Calculated properties

Calculations on the etch step (*N)3Si(NH2) + HF(g) → (*N)2SiF(NH2) + *NH (HF breaking the Si-N back bond) on amorphous Si3N4 with 4.3 NH2 and 4.3 NH per nm² (at the Si that starts bonded to N at 1.73, N at 1.73, N at 1.79 and N at 1.79 Å, whose 1.79 Å bond breaks, 1.16 nm² cell) with r2SCAN+rVV10 (remark: its edge-sharing tetrahedra may be unusually reactive; one patch of a glass that a learned potential made; one site of one small amorphous model; the surface is metastable, as it has a lower form) yield a zero-point correction to the reaction energy (from the separated reactants to the product) of 0.13 eV.

Calculations on the removal of one chlorine atom from an isolated BCl(NH2)2 molecule to leave B(NH2)2 with B2GP-PLYP-D3(BJ)//ωB97X-D3(BJ) (remark: not checked against measurements) yield a bond dissociation energy at 0 K of 5.23 eV.

With DFT-HSE06, we obtain for an In-on-Zr substitution in tetragonal ZrSiO4 in I41/amd (remark: a lower state may be missing; a further charge may be stable; not checked against measurements) a highest stable charge of 1 e and a lowest stable charge of -1 e.

With r2SCAN+rVV10//rev-vdW-DF2, we obtain for the reaction Ru(tmm)* → Ru(CH2C(CH)CH2)* + H* on Ru(10-11) (tmm: trimethylenemethane) (remark: the same calculation in rev-vdW-DF2 missed its lab check) an activation barrier from the adsorbed reactant of 0.44 eV.

With HSE06 ΔSCF on r2SCAN geometries, we obtain for a P-on-O substitution in monoclinic InGaZnO4 in P2/m (Ga and Zn ordered in rows, charge +1, on the O site with 2 Ga at 1.90 Å and 2 Zn at 1.99 to 2.34 Å, atom: Ga with 4 O at 1.87 to 2.31 Å and 1 P at 2.28 Å, 2.3 Å from the defect) (remark: such values missed their lab check, which had only other elements) a core-level Ga 2p binding-energy shift (relative to the perfect crystal) of -0.08 eV.

With DFT-r2SCAN, we obtain for wurtzite GaN with hafnium substituted on 12.5% of cation sites and a compensating cation-vacancy concentration of 4.17% of cation sites (stress-free, one quasi-random Ga40Hf6N48 cell) (remark: not checked against measurements) a static permittivity perpendicular to c (at fixed strain) of 10.13 and a static permittivity along c (at fixed strain) of 16.00.

With transition-state theory on ωB97M-V//r2SCAN+rVV10, we obtain for the reaction F* + BuSH → SBu* + HF (BuSH = butanethiol) on a-HfO2 surface covered with fluorine at 6.7 atoms/nm² (1.19 nm² cell, gas at 10 Pa) (remark: r2SCAN+rVV10 missed its lab check on sticking probabilities; one patch of a glass that a learned potential made; other bonds change too; the slab has a lower form) a log10 of the reverse rate constant in s⁻¹ (250 °C) of 7.3.

With RPBE//rev-vdW-DF2, we obtain for the reaction Mo(CH3NCH2)* → Mo* + CH3NCH2* on Si-terminated tetragonal MoSi2(112) (remark: this method puts whole depositions too far uphill) a reaction energy (each species adsorbed separately) of 0.79 eV.

With rev-vdW-DF2 on r2SCAN+rVV10 geometries, we obtain for one Al atom on free-standing monolayer 1T-SnS2 with two S vacancies, one in each face and as close as they can be (remark: the same calculation in r2SCAN+rVV10 missed its lab check) a binding energy (at its deepest site, against the free atom, positive if bound) of 3.61 eV, an energy relative to the free atom (at the transition state for passing through) of -1.79 eV, an energy relative to an adatom on the pristine sheet (at its deepest site) of 0.06 eV and an energy relative to an adatom on the pristine sheet (at the transition state for passing through) of 1.88 eV.

With DFT-r2SCAN, we obtain for cubic NiAl in Pm-3m (under a constant hydrostatic pressure of 4 GPa, in tension along [111], other stresses relaxed, stress and strain counted from the hydrostatic state) a true tensile stress (at 1% tensile strain) of 3.28 GPa, a true tensile stress (at 2.5% tensile strain) of 7.69 GPa, a true tensile stress (at 5% tensile strain) of 13.9 GPa, a true tensile stress (at 7.5% tensile strain) of 18.7 GPa, a true tensile stress (at 10% tensile strain) of 22.2 GPa and a true tensile stress (at 12.5% tensile strain) of 24.8 GPa.

Calculations on an isolated system of one neutral phosphorus atom and one neutral rubidium atom (lowest electronic state found, spin-unrestricted) with scalar-relativistic r2SCAN yield a net number of unpaired spins (0.5 Å apart) of 4, a net number of unpaired spins (0.6 Å apart) of 4, a net number of unpaired spins (0.7 Å apart) of 4, a net number of unpaired spins (0.8 Å apart) of 4, a net number of unpaired spins (0.9 Å apart) of 0.00 and a net number of unpaired spins (1 Å apart) of 0.00.

With scalar-relativistic r2SCAN, we obtain for an isolated system of one neutral osmium atom and one neutral platinum atom (lowest electronic state found, the interaction energy over the bare nuclei's repulsion) (remark: not checked against measurements; lacks spin-orbit coupling, which matters here) a screening function (1.8 Å apart) of 3.23e-05, a screening function (2 Å apart) of -6.67e-05 and a screening function (2.2 Å apart) of -0.000102.

With DFT-PBEsol, we obtain for Al-doped rutile TiO2 with 2 Al replacing Ti and 1 O vacancy per 16 formula units (lowest arrangement found, (110) film at -2% biaxial strain, space group Fmm2, the ideal rutile cell's axes a ≤ b, single domain at 0 K and fixed strain) (remark: the same calculation in r2SCAN+rVV10 missed its lab check; the rutile cell can't hold a distortion that may lower it; for one orientation of the dopants; undoped rutile TiO2 comes out much too soft) a mean static permittivity of 67.8, a static permittivity normal to the film of 36.3, a static permittivity along a of 36.4, a static permittivity along b of 36.4 and a static permittivity along c of 131.

With r2SCAN+rVV10, we obtain for Sn adatom on free-standing monolayer 2H-MoTe2 (remark: the carrier is lower when delocalised; such values missed their lab check) a transition level above valence band (0/-1) of 1.43 eV, a transition level below conduction band (0/-1) of -0.26 eV and a transition level relative to the vacuum level (0/-1) of -3.64 eV.

Calculations on an isolated system of one neutral chromium atom and one neutral niobium atom (lowest electronic state found, relative to the separate atoms) with scalar-relativistic MP2 (remark: not checked against measurements; less sure, as one determinant describes the pair poorly) yield an interaction energy (1.8 Å apart) of -1.019 eV.

With DFT-r2SCAN, we obtain for an O atom (bonded to 1 In and 2 Ga; 1.61 Å from the defect) at interstitial H (charge +1; as a hydroxyl; nearest metals Ga at 2.3 Å, Ga at 2.5 Å, Ga at 2.6 Å, In at 2.7 Å and In at 3.5 Å) in a-In–Ga–Zn–O with cation ratio In:Ga:Zn = 2:2:1 (remark: not checked against measurements; a learned potential made the glass; includes a lasting rearrangement of the glass; without the cell's charged background, about 0.2 eV higher per unit of positive charge; with the core hole its sign may differ) an initial-state O 1s binding-energy shift (relative to its element's mean in the defect-free film) of 0.16 eV and an initial-state O 1s binding-energy shift (relative to the same atom without the defect) of 0.39 eV.

With PBE0-D3(BJ)/SMD//B3LYP-D4, we obtain for the aqueous oxidation of the Ga-As bond of GaCl2(H2O)-AsH2 (a cluster model of GaAs) by Br2 (3 further explicit waters, etchant at 1 mol/L, multistep oxidation) (remark: this method missed its lab check; the metal has fewer neighbors than in many solids, so may react far more easily than its film; the metal may hold too few waters; ωB97M-V's barriers on metals are below measured ones) a Gibbs energy barrier at 25 °C (largest rise from the reactants or any minimum reached first) of 102.6 kJ/mol and a log10 of the Eyring rate per bond in s⁻¹ (25 °C, 1 mol/L of etchant) of -5.2.

Calculations on an Y-on-Hf substitution in tetragonal HfSiO4 in I41/amd with DFT-r2SCAN yield a unpaired electrons (charge 0) of 1 and a unpaired electrons (charge -1) of 0.0.

Calculations on C15 SrPt2 (r2SCAN structure) with r2SCAN + SOC yield a product ρλ of resistivity and mean free path (constant mean free path) of 13.9 ×10⁻¹⁶ Ω m².

Calculations on the etch step HBr(g) → Br (on 3 Y) + H (on 1 O) (HBr splitting its H-Br bond, starting over Y and O) on clean (111) face of Y2O3 in the bixbyite structure (1.94 nm² cell) with rev-vdW-DF2//r2SCAN+rVV10 (remark: not checked against measurements) yield a reaction energy (from the separated reactants to the product) of -3.34 eV.

Calculations on gaseous WF3 (name: tungsten trifluoride) with CCSD(T)//ωB97X-D3(BJ) (remark: not checked against measurements) yield an anion vertical detachment energy of 1.37 eV.

Calculations on interstitial O in α-quartz SiO2 in P3221 (charge -1, spin 1/2, about C1 symmetry, nucleus: Si with 5 O at 1.64 to 1.80 Å, 1.7 Å from the atom with the most spin) with r2SCAN on HSE06 geometries (remark: the isotropic part lacks core polarization) yield an isotropic ²⁹Si hyperfine coupling a of 45.4 MHz and an axial ²⁹Si hyperfine coupling b (A∥ = a + 2b) of -1.62 MHz.

Calculations on C on O's site next to N on O's site in alpha-Al2O3 in R-3c (charge +1, spin 1, about C1 symmetry, nucleus: Al with 5 O at 1.86 to 1.99 Å and 1 C at 2.02 Å, 2.02 Å from the atom with the most spin) with DD-PBE0 on HSE06 geometries (remark: the ground state is unsure; the isotropic part lacks core polarization) yield an isotropic ²⁷Al hyperfine coupling a of 64.2 MHz and an axial ²⁷Al hyperfine coupling b (A∥ = a + 2b) of 7.34 MHz.

Calculations on the gas-phase dissociative ionization e⁻ + RhMeCl → RhMe + Cl⁺ + 2 e⁻ with B2GP-PLYP-D3(BJ)//ωB97X-D3(BJ) (remark: not checked against measurements; a ground state's spin is unsure) yield a thermochemical threshold energy at 0 K of 16.18 eV.